{"compound": "F₆RaSr₂", "space_group": "I4/mmm", "method": "r2SCAN+rVV10", "remark": "doubtful", "hole effective mass mh* harmonically averaged over directions [m0]": 3.341}